## MgAg8Sn2 (space group C2/m), (110) surface, 7.9 Å film
DFT (r2SCAN) results
electronic density of states near the Fermi level (within about 0.2 eV): 0.404 states/eV per atom

## (100) Cu2AgPt surface (space group #139), 8.0 Å thick
DFT (PBEsol) results
remark: doubtful
electronic density of states near the Fermi level (within about 0.2 eV): 0.384 states/eV per atom

## Nb4CrSi3 (space group I4/mcm), (101) surface, 4.4 Å film
HISS results
electronic density of states near the Fermi level (within about 0.2 eV): 0.342 states/eV per atom

## (001) A15 chromium surface, 12.9 Å thick
DFT (r2SCAN) results
electronic density of states near the Fermi level (within about 0.2 eV): 0.983 states/eV per atom

## (100) In3Pd2Mg2 surface (space group #12), 9.1 Å thick
optB88-vdW results
electronic density of states near the Fermi level (within about 0.2 eV): 0.415 states/eV per atom

## AlK2F6, slab cut parallel to the (10-10) plane, film thickness ~10 Å, plane indexed on the ordered lattice, Rb replacing the outermost K atoms
WC results
electronic density of states near the Fermi level (within about 0.2 eV): 1.528 states/eV per atom

## (10-10) CoIr2Ru3 surface (space group #164), 9.2 Å thick
DFT (PBEsol) results
electronic density of states near the Fermi level (within about 0.2 eV): 1.347 states/eV per atom
spin polarisation of the electronic states near the Fermi level: -5.82 %
max. atomic spin moment ms: 1.369 μ_B

## CoNiGe (space group Pmc21), (100) surface, 9.4 Å film
hybrid DFT (HSE06) results
electronic density of states near the Fermi level (within about 0.2 eV): 0.182 states/eV per atom
spin polarisation of the electronic states near the Fermi level: 17.88 %
max. atomic spin moment ms: 1.919 μ_B

## (100) Ta2HfN surface (space group #129), 6.5 Å thick
DFT (PBEsol) results
electronic density of states near the Fermi level (within about 0.2 eV): 0.869 states/eV per atom

## Co2Fe7 (space group #164)
PBEsol+SOC results
electronic density of states near the Fermi level (within about 0.2 eV): 0.663 states/eV per atom
max. atomic spin moment ms: 2.545 μ_B
largest orbital moment magnitude on any atom: 0.075 μ_B

## (10-10) AlIrLu surface (space group #189), 12.0 Å thick
r²SCAN+SOC results
electronic density of states near the Fermi level (within about 0.2 eV): 0.665 states/eV per atom

## (110) CoSnGe surface (space group #216), 10.4 Å thick
r²SCAN+rVV10 results
remark: doubtful: the k-mesh, or the interpolation on it, may be too coarse
electronic density of states near the Fermi level (within about 0.2 eV): 0.652 states/eV per atom

## ZrLiSe2 (space group #164)
DFT (LDA) results
electronic density of states near the Fermi level (within about 0.2 eV): 0.420 states/eV per atom
mean Fermi speed: 5.032 10⁵ m/s

## WFe2Ni (space group I-4m2), (100) surface, 7.2 Å film
r²SCAN+rVV10 results
electronic density of states near the Fermi level (within about 0.2 eV): 0.799 states/eV per atom
spin polarisation of the electronic states near the Fermi level: -45.56 %
max. atomic spin moment ms: 3.077 μ_B

## Hf2S3 (space group R-3), (11-20) surface, 9.1 Å film
hybrid DFT (HSE06) results
electronic density of states near the Fermi level (within about 0.2 eV): 0.254 states/eV per atom

## In3Ti (space group #139)
r²SCAN+SOC results
electronic density of states near the Fermi level (within about 0.2 eV): 0.488 states/eV per atom
mean Fermi speed: 4.740 10⁵ m/s

## VCu2 (space group P6/mmm), (11-20) surface, 8.3 Å film
DFT (r2SCAN) results
electronic density of states near the Fermi level (within about 0.2 eV): 1.016 states/eV per atom

## In2Se (indium(I) selenide) (space group #63), (001) surface, 15.0 Å thick
DFT (LDA) results
electronic density of states near the Fermi level (within about 0.2 eV): 0.217 states/eV per atom

## (110) ZnCuIr2 surface (space group #99), 3.8 Å thick
DFT (r2SCAN) results
electronic density of states near the Fermi level (within about 0.2 eV): 1.124 states/eV per atom

## W2NiP3 (space group C2/m), (100) surface, 18.2 Å film
mBEEF results
electronic density of states near the Fermi level (within about 0.2 eV): 0.469 states/eV per atom

## (10-10) Ni2W surface (space group #191), 3.5 Å thick
hybrid DFT (HSE06) results
electronic density of states near the Fermi level (within about 0.2 eV): 0.568 states/eV per atom
spin polarisation of the electronic states near the Fermi level: -41.82 %
max. atomic spin moment ms: 0.847 μ_B

## (10-10) In3Ti2Hf3 surface (space group #193), 14.2 Å thick
HSE12s results
electronic density of states near the Fermi level (within about 0.2 eV): 0.952 states/eV per atom

## Sn2Pd3Au2 (space group #12)
hybrid DFT (HSE06) results
electronic density of states near the Fermi level (within about 0.2 eV): 0.252 states/eV per atom

## (010) Ir5Cr surface (space group #65), 22.7 Å thick
DFT (r2SCAN) results
electronic density of states near the Fermi level (within about 0.2 eV): 0.803 states/eV per atom
spin polarisation of the electronic states near the Fermi level: 20.12 %
max. atomic spin moment ms: 2.236 μ_B

## (100) AlIn8 surface (space group #139), 10.1 Å thick
DFT (LDA) results
remark: doubtful
electronic density of states near the Fermi level (within about 0.2 eV): 0.460 states/eV per atom

## NiPdCo3 (space group #63)
DFT (LDA) results
electronic density of states near the Fermi level (within about 0.2 eV): 0.950 states/eV per atom
spin polarisation of the electronic states near the Fermi level: -64.40 %
max. atomic spin moment ms: 1.704 μ_B

## GdCuGe (space group P63/mmc), (11-20) surface, 4.2 Å film
PBEsol+SOC results
remark: doubtful
electronic density of states near the Fermi level (within about 0.2 eV): 0.347 states/eV per atom

## (100) Ni4Pt4Co surface (space group #139), 15.8 Å thick
hybrid DFT (HSE06) results
electronic density of states near the Fermi level (within about 0.2 eV): 0.294 states/eV per atom
spin polarisation of the electronic states near the Fermi level: -21.63 %
max. atomic spin moment ms: 2.456 μ_B

## (010) Cu5Ag surface (space group #38), 6.6 Å thick
DFT (PBEsol) results
electronic density of states near the Fermi level (within about 0.2 eV): 0.275 states/eV per atom

## TiZr2Se3Te3 (space group #8), two-dimensional structure, 2-layer stack
HSE06+D3(BJ) results
electronic density of states near the Fermi level (within about 0.2 eV): 0.116 states/eV per atom

## (101) GaTi5Sb2 surface (space group #140), 9.2 Å thick
DFT (PBEsol) results
electronic density of states near the Fermi level (within about 0.2 eV): 1.196 states/eV per atom

## (110) Al5In surface (space group #123), 4.2 Å thick
DFT (PBEsol) results
remark: doubtful
electronic density of states near the Fermi level (within about 0.2 eV): 0.544 states/eV per atom